- monoclinic Sc3AsS2Se4 (Cm), +2.25% uniaxial strain along [010], other dimensions held: rVV10 lowest optical phonon at the zone centre (negative if imaginary) 56.98 cm⁻¹
- rhombohedral YTaC2 (R-3m): DFT (PBEsol) lowest optical phonon at the zone centre (negative if imaginary) 143.8 cm⁻¹, resistivity from phonons at 300 K (in the basal plane) 29.81 μΩ cm, resistivity from phonons at 300 K (along c) 22.95 μΩ cm, electron-phonon coupling constant λ 0.274, electrons' mean free path at 300 K 11.02 nm
- triclinic SnPb2O4 (P1), +4.5% biaxial strain in the (001) plane: rVV10 lowest optical phonon at the zone centre (negative if imaginary) 47.99 cm⁻¹
- alpha-MoO3: r2SCAN+rVV10 lowest optical phonon at the zone centre (negative if imaginary) 50.53 cm⁻¹
- monoclinic ClF (P2_1/c), at 6 GPa: DFT-LDA lowest optical phonon at the zone centre (negative if imaginary) 87.16 cm⁻¹
- cubic ScAlF6 (Fm-3m): PET-MAD-S 1.6 (machine-learned potential) lowest optical phonon at the zone centre (negative if imaginary) -43.07 cm⁻¹
- tetragonal Na2ZnSiTe4 (I-4): r2SCAN meta-GGA lowest optical phonon at the zone centre (negative if imaginary) 34.68 cm⁻¹
- orthorhombic CaMg2Te3 (Immm): PET-OMAD-S (machine-learned potential) lowest optical phonon at the zone centre (negative if imaginary) 64.57 cm⁻¹
- orthorhombic Ga4BSb5 (Imm2): PET-OMAD-S (machine-learned potential) lowest optical phonon at the zone centre (negative if imaginary) 43.79 cm⁻¹
- orthorhombic TaMo5 (Cmmm): r2SCAN meta-GGA lowest optical phonon at the zone centre (negative if imaginary) 160.7 cm⁻¹
- trigonal Hg3Se2Te (P3m1), on the lattice of Cd3Se2Te: r2SCAN meta-GGA lowest optical phonon at the zone centre (negative if imaginary) 13.05 cm⁻¹
- triclinic ordered In2STe1.5Se0.5 (P1), +2% biaxial strain in the (010) plane: DFT (PBEsol) lowest optical phonon at the zone centre (negative if imaginary) 30.61 cm⁻¹
- monoclinic Cu2HgIn2Se5 (Cm): DFT (PBEsol) lowest optical phonon at the zone centre (negative if imaginary) 25.93 cm⁻¹
- C15 TaV2, -3% uniaxial strain along [110], other dimensions held: DFT (PBEsol) lowest optical phonon at the zone centre (negative if imaginary) 162.8 cm⁻¹
- rhombohedral ordered Ga0.5In0.5S0.5Se0.5 (R3m): SevenNet-0 (machine-learned potential) lowest optical phonon at the zone centre (negative if imaginary) 43.98 cm⁻¹
- monoclinic CdSbCl (P2_1/m): PET-OMAD-S+D3(BJ) (machine-learned potential) (remark: doubtful: this method may have relaxed the cell to another structure than the given one) lowest optical phonon at the zone centre (negative if imaginary) 36.17 cm⁻¹